Calculated properties

MgV6Ge6 (space group P6/mmm, hexagonal)
functional: r2SCAN meta-GGA
formation energy from the elements: -0.28 eV per atom

MnCo2Ga8 (space group Cmmm, orthorhombic)
functional: r2SCAN meta-GGA
formation energy from the elements: -0.15 eV per atom